DFT results

crystal & symmetry & case & functional & remark & result \\
\hline
LaIrIn$_2$(001) surface & Cmcm & 4.1 Å thick film & DFT (r2SCAN) & - & average nearest-neighbor distance ⟨d$_{NN}$⟩ 2.735 Å; vertical distance between the film's topmost and bottommost nuclei 3.153 Å; shortest nearest-neighbor distance 2.696 Å \\
Rh$_3$CuZn$_2$ & - & slab model of the (010) surface, parent-cubic {110} orientation, with a thickness of about 13 Å & AM05 & - & DOS near E$_F$ (about ±0.2 eV) 1.320 states/eV per atom \\
CsFeF$_4$ & P4/nmm & - & DFT (PBEsol) & not the ground state & calculated maximum bandgap in the neighbourhood of the Fermi energy 0.217 eV \\
AcAlS$_3$ & C2/m & Te substitutional on S (next to 2 Al), 1 of 18 replaced & hybrid DFT (HSE06) & doubtful: it includes the strain energy of another functional's geometry & substitution energy E$_{sub}$ 1.93 eV \\
Y5AsSb4 & I4/mmm & (001) surface, 15.1 Å film & DFT (r2SCAN) & - & work function Φ 4.05 eV \\
WSnS4 & P-3m1 & neutral Sn vacancy, 48-atom cell, from the pure elements & r²SCAN+rVV10 & - & E$_{form}$ 3.67 eV \\
ordered AlP$_{0.5}$As$_{0.5}$ & R3m & neutral As on the P site (site 3 of 4), calculated in a cell of 48 atoms & DFT (r2SCAN) & - & mean outward NN displacement Δr around the defect 0.060 Å; displacement d$_{max}$ of the most displaced host atom 0.061 Å \\
AgZn$_2$AlSe$_4$(100) surface & I$\bar{4}$2m & 11.5 Å thick film & hybrid DFT (HSE06) & - & average nearest-neighbor distance ⟨d$_{NN}$⟩ 2.393 Å; vertical distance between the film's topmost and bottommost nuclei 11.84 Å; shortest nearest-neighbor distance 2.292 Å \\
PtSe$_2$ & R$\bar{3}$m & Rh substitutional on Pt, 1 of 8 replaced & SOGGA11 & doubtful: it includes the strain energy of another functional's geometry & substitution energy E$_{sub}$ -0.31 eV \\
GdAlO$_3$ perovskite(100) surface & - & 5.3 Å thick film & PBEsol+SOC & - & surface energy γ 1.46 J m⁻² \\
Sn$_2$Ge$_5$C & P1 & - & rev-vdW-DF2 & - & calculated band gap 0.00 eV \\
PtNi2B & Cmcm & - & r²SCAN+rVV10 & - & ΔE$_f$ -0.24 eV atom⁻¹ \\
Na$_4$UO$_5$(001) surface & I4/m & 4.6 Å thick film & r²SCAN+D3(BJ) & doubtful: it includes the strain energy of another functional's geometry & surface energy γ 0.75 J m⁻² \\
TaMo$_3$S$_7$Se & P3m1 & neutral Se on the S site (site 3 of 7), calculated in a cell of 48 atoms & r²SCAN+D3(BJ) & - & mean outward NN displacement Δr around the defect 0.050 Å; displacement d$_{max}$ of the most displaced host atom 0.050 Å \\
LaPdCuSn$_2$(100) surface & P2$_1$/m & 9.1 Å thick film & hybrid DFT (HSE06) & - & DOS near E$_F$ (about ±0.2 eV) 0.502 states/eV per atom \\
rhombohedral BiAlO3 & R3c & Y substituting for Bi, 25% Y & HISS & - & calculated maximum bandgap in the neighbourhood of the Fermi energy 5.050 eV; calculated gap between the highest occupied and lowest unoccupied levels 5.050 eV \\